| formula | symmetry | case | method | result |
|---|---|---|---|---|
| cubic SrHfO3 | Pm-3m | - | DFT (PBEsol) | volume 13.7 Å³/atom |
| Mg2Sc6O | Fm-3m | -1.5% biaxial strain in the (110) plane | r2SCAN meta-GGA | density 3.019 g/cm³; mean distance to the nearest neighbour 2.428 Å; shortest distance from Mg to its first shell of neighbours 3.168 Å; longest distance from Mg to its first shell of neighbours 3.240 Å; strain normal to the (110) plane 0.730 % |